Simulation summary

| Formula | Space group | System | Theory | Remark | Result |
|---|---|---|---|---|---|
| orthorhombic hafnium oxide | Pca21, #29 | pair made of scandium on the hafnium site and tantalum on the hafnium site, charge +1, spin 1/2, about C1 symmetry, nucleus: O with 1 Sc at 2.15 Å and 2 Hf at 2.24 Å, with the most spin | PBEsol on HSE06 geometries | the electron may be partly the host's own | ¹⁷O hyperfine coupling (Axx + Ayy + Azz)/3 -21.8 MHz; uniaxial hyperfine constant b of the oxygen-17 nucleus (A∥ = a + 2b) -80.3 MHz; CQ(¹⁷O) -8.00 MHz; spin-up minus spin-down electron count in the atom's Voronoi cell 0.541 electrons |
| alpha-Al2O3 | R-3c | C on Al's site next to La on Al's site, charge +2, spin 1/2, about C1 symmetry, nucleus: O with 4 Al at 1.85 to 1.98 Å, 4.83 Å from the atom with the most spin | r2SCAN on HSE06 geometries | in a test radical the isotropic part was over 25% off the all-electron value | ¹⁷O hyperfine coupling (Axx + Ayy + Azz)/3 -4.41 MHz; uniaxial hyperfine constant b of the oxygen-17 nucleus (A∥ = a + 2b) -3.75 MHz |
| monoclinic ZrO2 | P21/c | La on Zr's site next to N on O's site, charge -1, spin 1/2, on the O site with 4 Zr at a mean 2.21 Å, about C1 symmetry, nucleus: O with 3 Zr at 2.05 to 2.13 Å, 2.83 Å from the atom with the most spin | r2SCAN on HSE06 geometries | this charge is never the stable one; in a test radical the isotropic part was over 25% off the all-electron value | ¹⁷O hyperfine coupling (Axx + Ayy + Azz)/3 -4.47 MHz; uniaxial hyperfine constant b of the oxygen-17 nucleus (A∥ = a + 2b) -2.71 MHz |
| wurtzite zinc oxide | P63mc, #186 | pair made of copper on the zinc site and indium on the zinc site, charge +1, spin 1/2, about C1 symmetry, nucleus: O with 1 Cu at 1.93 Å and 3 Zn at 1.98 to 1.99 Å, 1.93 Å from the atom with the most spin | PBEsol on HSE06 geometries | - | ¹⁷O hyperfine coupling (Axx + Ayy + Azz)/3 -32.5 MHz; uniaxial hyperfine constant b of the oxygen-17 nucleus (A∥ = a + 2b) -19.6 MHz; CQ(¹⁷O) -2.28 MHz; spin-up minus spin-down electron count in the atom's Voronoi cell 0.120 electrons |
| low quartz (silica) | - | pair made of gallium on the silicon site and copper in an interstitial position, charge +1, spin 1/2, about C1 symmetry, nucleus: O with 2 Si at 1.63 to 1.64 Å, 2.67 Å from the atom with the most spin | HSE06 hybrid DFT | - | ¹⁷O hyperfine coupling (Axx + Ayy + Azz)/3 -9.33 MHz; uniaxial hyperfine constant b of the oxygen-17 nucleus (A∥ = a + 2b) -2.29 MHz; CQ(¹⁷O) -5.00 MHz; asymmetry parameter η 0.63; spin-up minus spin-down electron count in the atom's Voronoi cell 0.011 electrons; s-orbital spin population in the atom's PAW sphere 0.001 electrons |
| A-type lanthanum oxide | - | pair made of yttrium on the lanthanum site and hydrogen in an interstitial position, charge 0, spin 1/2, about Cs symmetry, nucleus: O with 4 La at 2.35 to 2.43 Å and 1 H at 2.48 Å, 2.48 Å from the atom with the most spin | PBEsol on HSE06 geometries | this charge is never the stable one | ¹⁷O hyperfine coupling (Axx + Ayy + Azz)/3 -7.22 MHz; uniaxial hyperfine constant b of the oxygen-17 nucleus (A∥ = a + 2b) -9.62 MHz; CQ(¹⁷O) -0.39 MHz; spin-up minus spin-down electron count in the atom's Voronoi cell 0.059 electrons |
| rutile GeO2 | P42/mnm | Mo on Ge's site, charge 0, spin 1, about D2h symmetry, nucleus: O with 3 Ge at 1.87 to 1.92 Å, 3.46 Å from the atom with the most spin, mean of 4 alike | HSE06 hybrid DFT | - | ¹⁷O hyperfine coupling (Axx + Ayy + Azz)/3 -3.20 MHz; uniaxial hyperfine constant b of the oxygen-17 nucleus (A∥ = a + 2b) -0.31 MHz; CQ(¹⁷O) 8.03 MHz; asymmetry parameter η 0.05; spin-up minus spin-down electron count in the atom's Voronoi cell 0.004 electrons; s-orbital spin population in the atom's PAW sphere 0.001 electrons |
| cubic Y2O3 | Ia-3 | N on O's site next to Si on Y's site, charge -1, spin 1/2, on the Y site with 6 O at a mean 2.28 Å, about C1 symmetry, nucleus: O with 4 Y at 2.22 to 2.38 Å, 2.38 Å from the atom with the most spin | HSE06 hybrid DFT | this charge is never the stable one | ¹⁷O hyperfine coupling (Axx + Ayy + Azz)/3 -17.6 MHz; uniaxial hyperfine constant b of the oxygen-17 nucleus (A∥ = a + 2b) -3.13 MHz; CQ(¹⁷O) -0.96 MHz; asymmetry parameter η 0.38; spin-up minus spin-down electron count in the atom's Voronoi cell 0.061 electrons; s-orbital spin population in the atom's PAW sphere 0.002 electrons |
| ZrSiO4 | I41/amd | La on Zr's site, charge +1, spin 1, about C1 symmetry, nucleus: O with 1 Si at 1.66 Å and 2 Zr at 2.23 to 2.29 Å, 5.67 Å from the atom with the most spin | PBEsol on HSE06 geometries | the defect's images may have set the spin's place | ¹⁷O hyperfine coupling (Axx + Ayy + Azz)/3 -10.9 MHz; uniaxial hyperfine constant b of the oxygen-17 nucleus (A∥ = a + 2b) -19.2 MHz; spin-up minus spin-down electron count in the atom's Voronoi cell 0.247 electrons |
| β-gallium oxide | - | pair made of beryllium on the gallium site and a vacant oxygen site, charge 0, spin 1/2, on the Ga site with 4 O at a mean 1.84 Å and the O site with 3 Ga at a mean 1.91 Å, about Cs symmetry, nucleus: O with 4 Ga at 1.88 to 2.07 Å, 2.06 Å from the atom with the most spin | HSE06 hybrid DFT | this charge is never the stable one | ¹⁷O hyperfine coupling (Axx + Ayy + Azz)/3 -144 MHz; uniaxial hyperfine constant b of the oxygen-17 nucleus (A∥ = a + 2b) -9.64 MHz; CQ(¹⁷O) -2.54 MHz; asymmetry parameter η 0.16; spin-up minus spin-down electron count in the atom's Voronoi cell 0.077 electrons; s-orbital spin population in the atom's PAW sphere 0.016 electrons |
| sinoite (disilicon dinitride oxide) | - | pair made of boron on the silicon site and a nitrogen antisite on the oxygen site, charge 0, spin 1, about C1 symmetry, nucleus: O with 2 Si at 1.62 to 1.63 Å, 4.86 Å from the atom with the most spin | DD-PBE0 on HSE06 geometries | - | ¹⁷O hyperfine coupling (Axx + Ayy + Azz)/3 -1.65 MHz; uniaxial hyperfine constant b of the oxygen-17 nucleus (A∥ = a + 2b) -0.33 MHz; CQ(¹⁷O) -5.44 MHz; spin-up minus spin-down electron count in the atom's Voronoi cell 0.003 electrons |
| bixbyite indium oxide | Ia-3, #206 | pair made of gallium on the indium site and an oxygen interstitial, charge +1, spin 1/2, on the In site with 6 O at a mean 2.19 Å, about C1 symmetry, nucleus: O with 1 O at 1.32 Å, 1 Ga at 2.01 Å and 1 In at 2.43 Å, part of the defect and with the most spin | PBEsol on HSE06 geometries | - | ¹⁷O hyperfine coupling (Axx + Ayy + Azz)/3 -22.1 MHz; uniaxial hyperfine constant b of the oxygen-17 nucleus (A∥ = a + 2b) -82.3 MHz; CQ(¹⁷O) 12.5 MHz; spin-up minus spin-down electron count in the atom's Voronoi cell 0.476 electrons |
| cubic magnesium oxide | Fm-3m, #225 | pair made of lithium on the magnesium site and sodium on the magnesium site, charge 0, spin 1, about C2v symmetry, nucleus: O with 5 Mg at 2.07 to 2.13 Å and 1 Li at 2.11 Å, 3.02 Å from the atom with the most spin, mean of 2 alike | DD-PBE0 on HSE06 geometries | HSE06, which gave the structure, may spread the hole too far | ¹⁷O hyperfine coupling (Axx + Ayy + Azz)/3 -5.06 MHz; uniaxial hyperfine constant b of the oxygen-17 nucleus (A∥ = a + 2b) -4.61 MHz; CQ(¹⁷O) -1.16 MHz; spin-up minus spin-down electron count in the atom's Voronoi cell 0.063 electrons |
| rutile tin dioxide | P42/mnm, #136 | osmium on the tin site, charge +1, spin 3/2, about D2h symmetry, nucleus: O with 3 Sn at 2.05 to 2.07 Å, 4.24 Å from the atom with the most spin, mean of 8 alike | DD-PBE0 on HSE06 geometries | - | ¹⁷O hyperfine coupling (Axx + Ayy + Azz)/3 -0.55 MHz; uniaxial hyperfine constant b of the oxygen-17 nucleus (A∥ = a + 2b) -0.27 MHz; CQ(¹⁷O) 6.65 MHz; spin-up minus spin-down electron count in the atom's Voronoi cell 0.003 electrons |
| tetragonal SrTiO3 | I4/mcm | Rh on Ti's site, charge +1, spin 1, about C1 symmetry, nucleus: O with 1 Rh at 1.95 Å, 1 Ti at 2.02 Å and 3 Sr at 2.69 to 2.77 Å, 1.95 Å from the atom with the most spin, mean of 2 alike | HSE06 hybrid DFT | some of the distortion may be the host's own | ¹⁷O hyperfine coupling (Axx + Ayy + Azz)/3 -1.83 MHz; uniaxial hyperfine constant b of the oxygen-17 nucleus (A∥ = a + 2b) -5.27 MHz; CQ(¹⁷O) -6.83 MHz; asymmetry parameter η 0.29; spin-up minus spin-down electron count in the atom's Voronoi cell 0.046 electrons; s-orbital spin population in the atom's PAW sphere 0.001 electrons |
| InGaZnO4 | P2/m | Li on Zn's site next to interstitial F, Ga and Zn ordered in rows, charge +1, spin 3/2, about C1 symmetry, nucleus: O with 1 Ga at 1.89 Å and 2 Zn at 2.00 to 2.02 Å, 5.77 Å from the atom with the most spin | r2SCAN on HSE06 geometries | in a test radical the isotropic part was over 25% off the all-electron value | ¹⁷O hyperfine coupling (Axx + Ayy + Azz)/3 -25.5 MHz; uniaxial hyperfine constant b of the oxygen-17 nucleus (A∥ = a + 2b) -24.6 MHz |